Simulation summary

[r2SCAN] Pd3Sn4(10-11) surface [R-3m], 3.7 Å thick film: average nearest-neighbor distance = 2.617 Å, film thickness measured between the outermost atomic centers = 1.799 Å, separation of the closest pair of atoms = 2.596 Å
[r2SCAN] CoPt2 [I41/amd]: spin polarization ratio near the Fermi energy = -40.10 %, highest spin moment of any atom = 2.281 μB
[PET-MAD-S 1.6 (machine-learned potential)] Al2Ga3N3As2 [C2]: bulk modulus B0 = 122 GPa
[TPSS] Hf3NbMo2N6 [R3], neutral V_Hf (site 1 of 3), 48-atom supercell, referenced to the pure elements (remark: doubtful: it includes the strain energy of another functional's geometry): E_f = 4.5 eV